Calculated properties

BaCu2Si [R-3m, no. 166] by PBEsol => formation energy -0.3 eV atom⁻¹
HfPdCuSn2 [I-4m2] by r2SCAN => formation energy -0.1 eV atom⁻¹
Ru2IrZn6Pd3 [Cmmm] by HSE06 => formation energy -0.4 eV atom⁻¹
Al3PAs2 [P3m1, no. 156] by LAK => formation energy -0.6 eV atom⁻¹
Zn5S4Se [R3m, no. 160] by HSE06 => formation energy -0.9 eV atom⁻¹
Al2SnTe [I-42d, no. 122] by PET-MAD-S 1.6 (machine-learned potential) => formation energy -0.1 eV atom⁻¹
chalcopyrite AgGaTe2 by r2SCAN => formation energy -0.3 eV atom⁻¹ [lab value: formation enthalpy -140.2 kJ/mol]
TaCu [P4/nmm] by LDA => formation energy 0.2 eV atom⁻¹
Ti3NbAl2N2 [P3m1] by HSE06 (remark: doubtful: it includes the strain energy of another functional's geometry) => formation energy -1.2 eV atom⁻¹
ZrMo3CN [Imm2] by r2SCAN => formation energy -0.4 eV atom⁻¹
AgCuGa [P-6m2, no. 187] by HSE06 => formation energy 0.0 eV atom⁻¹
Cu2HgSnSe2STe [Cm, no. 8] by PBEsol => formation energy -0.2 eV atom⁻¹
Zn4S2SeTe [Amm2, no. 38] by WC => formation energy -0.6 eV atom⁻¹
YAuZnAl2 [I4mm, no. 107] by N12 => formation energy -0.5 eV atom⁻¹
NaFePb2O6 [R3, no. 146] by HSE06 => formation energy -1.0 eV atom⁻¹
La5YAu4Ga2 [I4mm, no. 107] by r²SCAN+SOC => formation energy -0.8 eV atom⁻¹